Simulation summary

[r2SCAN+D4] L12 FePd3: volume = 14.3 Å³/atom